Simulation summary

Crystal & Symmetry & Case & Method & Remark & Result \\
\hline
diamond cubic Si & Fd-3m & Pd on Si's site, charge -1, spin 1/2, about C1 symmetry, nucleus: Si with 3 Si at 2.34 to 2.38 Å and 1 Pd at 2.36 Å, 2.36 Å from the atom with the most spin & r²SCAN on HSE06 geometries & not the lowest state that a search found; the ground state is unsure; rough, as it's sensitive to the k-mesh; the isotropic part lacks core polarization & isotropic ²⁹Si hyperfine coupling a -115 MHz; axial ²⁹Si hyperfine coupling b (A∥ = a + 2b) -16.0 MHz \\
one Zn-for-Si substitution 3.1 Å deep in PtSi(011) with Si termination & - & unit cell with b < a < c & RPBE on rescaled rev-vdW-DF2 geometries & the same calculation in rev-vdW-DF2 missed its lab check on pure metals & substitution energy (Zn taken from solid Zn, Si returned to solid Si) -0.01 eV; segregation energy (from the like site 5.1 Å deep, negative if this site is favored) 0.06 eV \\